Task: estimate the DFT (PBEsol) result for HfZrGeO6 (P3m1).
Answer: calculated smallest direct gap 2.266 eV

Q: What does DFT (PBEsol) give for Co3Ge (Cmcm) (no spin)?
A: The calculated band gap is 0.0 eV.

Task: estimate the DFT-LDA result for KHCl2 (R-3m).
Answer: volume 28 Å³ per atom

Q: What does HSE06 hybrid DFT give for Fr3CuAg2Bi2 (C2/m) (on the lattice of Fr3CuAg2Sb2)?
A: The calculated band gap is 1.3 eV.

Q: What does DFT-LDA give for Nb2Co3Zn2 (R-3m) (spins ferromagnetic)?
A: The density of states within about 0.4 eV of the Fermi level is 0.606 states/eV per atom, the spin polarisation near the Fermi level is 8.53 % and the largest spin moment on one atom is 0.576 μB.

Q: What does WC give for Mg3Hg2STe4 (R3m) (+3% uniaxial strain along [1-100])?
A: The volume is 32 Å³ per atom.

Q: What does HSE06 hybrid DFT give for Ti2TaSn (P42/mmc) (-2% biaxial strain in the (001) plane)?
A: The calculated band gap is 0.0 eV.

Task: estimate the r2SCAN meta-GGA result for V5Ni (P63/mmc) (+3.6% shear strain between [1-100] and [0001]).
Answer: density of states within about 0.4 eV of the Fermi level 1.130 states/eV per atom, energy relative to the unstrained cell 3.774 meV/atom and shear stress 2.585 GPa

Q: What does vdW-DF3-opt1 give for CuAl2-type AgIn2?
A: The density of states within about 0.2 eV of the Fermi level is 0.405 states/eV per atom.

Task: estimate the DFT (PBEsol) result for BaSeI (Immm).
Answer: formation energy -1.7 eV per atom

Task: estimate the MACE-MPA-0+D3(BJ) (machine-learned potential) result for Ba2Y2Si2O (I4/mmm).
Answer: lowest optical phonon at the zone centre (negative if imaginary) 75.14 cm⁻¹

Q: What does SevenNet-0 (machine-learned potential) give for ordered SnS0.2Se0.8 (C2/m)?
A: The bulk modulus is 49 GPa.